{"compound": "Ca3SeC3 (11-20) surface", "space_group": "P-6m2", "system": "slab thickness = 4.0 Å", "method": "sX-LDA", "ionisation energy [eV]": 3.28}
{"compound": "Al4Ga3InSe8", "space_group": "P3m1", "system": "Pb-on-Ga substitution (site 3 of 3), site fraction 1/9", "method": "r2SCAN+D3(BJ)", "lattice constant a [Å]": 3.804, "c [Å]": 32.70, "mean dopant–neighbour distance over the 4 closest atoms [Å]": 2.792, "change in average atomic volume [%]": 1.450}
{"compound": "Ni4Sc3Ge4", "space_group": "Immm", "system": "neutral Ni-on-Ge antisite (9-fold site), 33-atom simulation cell, with respect to the elemental phases", "method": "r2SCAN+rVV10", "E_form [eV]": 1.81}
{"compound": "In5Te2Se2S", "space_group": "R3m", "method": "SevenNet-l3i5 (machine-learned potential)", "remark": "without LO-TO splitting", "ω_max(Γ) [1/cm]": 132}